Simulation summary

Q: What does TASK give for tungsten on the indium site with added hydrogen near the interface of a-HfO$_2$ on a-In$_3$GaZn$_2$O$_8$ (within non-crystalline In$_3$GaZn$_2$O$_8$, 1.3 Å from interface no. 1) (remark: one site in one model; a metastable level in HSE06; the glass itself may hold the carrier; includes a wider rearrangement of the stack; its depth differs with its charge; the same calculation in HSE06 missed its lab check)?
A: The transition level above valence band of amorphous In3GaZn2O8 (+3/+2) is 1.86 eV.